Simulation summary

At the PBE level, NiCuAl3 (P3m1) shows a bulk modulus B of 119 GPa.
According to PBEsol, a Pb dopant on a Bi site in bismuth ruthenium oxide BiRuO$_{3}$ (R3c) (1 in 6) has a substitution energy E$_{sub}$ of -0.03 eV.
According to PBE+D3(BJ), a Si dopant on a P site in gallium phosphide GaP (P3m1) (1 in 18) (remark: doubtful: it includes the strain energy of another functional's geometry) has a substitution energy E$_{sub}$ of 1.80 eV.
At the r2SCAN+rVV10 level, ordered Al$_{0.25}$In$_{0.5}$Ga$_{0.25}$Te$_{0.25}$Se$_{0.75}$ (Cm) (remark: doubtful: it includes the strain energy of another functional's geometry) shows a mixing enthalpy with respect to Cm In$_{3}$GaTeSe$_{3}$ and Cm Al$_{3}$GaTeSe$_{3}$ of 11.34 meV atom⁻¹.
According to PBEsol, the (100) surface of RuNi3 (Pmmn) (8.2 Å film) has a DOS near E$_{F}$ (about ±0.2 eV) of 1.715 states/eV per atom.
At the r2SCAN+rVV10 level, K$_{6}$NbSbSe$_{8}$ (R3) shows a calculated bandgap of 1.86 eV.
At the LDA level, a (110) slab of BN (about 8 Å thick) shows an ionisation energy of 6.90 eV.
At the PBEsol level, a neutral N vacancy (next to 3 Hf and 3 Ti) in CHfN$_{2}$Ti$_{2}$ (P3m1) (under +2.4% of biaxial strain in the (0001) plane, 24-atom cell) shows a DOS near E$_{F}$ (about ±0.4 eV) of 0.336 states/eV per atom.